Simulation summary

| formula | space group | lab value | functional | result |
|---|---|---|---|---|
| Na2UO2(BO3) | Cmcm | - | r²SCAN+U | energy above hull 0.0 meV/atom; density 5.42 g/cm³ |
| orthorhombic BaZn₂(BO₃)₂ | P2₁2₁2₁, #19 | - | DFT-r2SCAN | energy above hull 5 meV/atom; cohesive energy 5.56 eV/atom; density 4.61 g/cm³ |
| hexagonal BaNb₄O₁₁ | P6₃22, #182 | - | DFT-r2SCAN | energy above hull 22 meV/atom; cohesive energy 6.69 eV/atom; density 5.25 g/cm³ |
| layered LiCoO₂ | - | density = 5.06 g/cm³ (α-NaFeO2 type, theoretical density of the crystal) | r²SCAN+U | energy above hull 0.0 meV/atom; density 5.10 g/cm³ |
| monoclinic Na₃Sc(BO₃)₂ | P2₁/c, #14 | - | DFT-r2SCAN | energy above hull 0.0 meV/atom; cohesive energy 5.73 eV/atom; density 2.91 g/cm³ |
| α-ZrNI | Pmmn, #59 | density = 5.31 g/cm³ (FeOCl type, X-ray density, X-ray powder diffraction) | r²SCAN+rVV10 | energy above hull 0.0 meV/atom; cohesive energy 5.74 eV/atom; density 5.30 g/cm³; formation energy with spin-orbit coupling -1.659 eV/atom |
| elpasolite Cs₂NaInCl₆ | - | - | r²SCAN+rVV10 | energy above hull 0.0 meV/atom; cohesive energy 3.37 eV/atom; density 3.57 g/cm³ |
| rhombohedral ordered Mg₀.₅Hg₀.₅S | R3m, #160 | - | DFT-r2SCAN | energy above hull 40 meV/atom; cohesive energy 2.94 eV/atom; density 4.94 g/cm³; formation energy with spin-orbit coupling -0.927 eV/atom |